PBEsol ΔSCF on r2SCAN+rVV10 geometries run on clean (010) surface of β-Ga2O3, surface Ga atom (bonded to 2 O, and to 2 F of the adsorbate; 0.2 Å below the adsorbate-free surface's top heavy atom) beside reacted NF3 (split into NO (with O from the slab, with no bond to the surface) and 3 × F (on Ga)), coverage = 0.73/nm2 (remark: its lab check passed, but had no case like this; the surface is metastable, as it has a lower form; other products may be lower) finished: Ga 2p3/2 BE shift from the substrate signal = 1.19 eV